Mo(NH3)F3* dissociation to MoF3* + NH3* on β-Mo2N(001) (Mo/N termination) was studied in rev-vdW-DF2, where its stretched Mo-N bond length in the TS geometry (bond breaking) equals 2.80 angstrom, its magnitude of the imaginary vibrational wavenumber at the saddle point, slab kept rigid equals 113 cm⁻¹, its net Bader charge on the adsorbate in the activated complex equals -0.94 e and its ZPE correction to the forward barrier equals -0.04 eV.
Within rev-vdW-DF2, the reaction Mo(N(CH3)2)4* → Mo(N(CH3)2)3* + N(CH3)2* on Mo(110) precovered with 4.6 NH per nm² (1.75 nm² cell) is found to have a stretched Mo-N bond length in the TS geometry (bond breaking) of 2.90 angstrom, a magnitude of the imaginary vibrational wavenumber at the saddle point, slab kept rigid of 70 cm⁻¹, a net Bader charge on the adsorbate in the activated complex of -1.02 e and a ZPE correction to the forward barrier of 0.02 eV.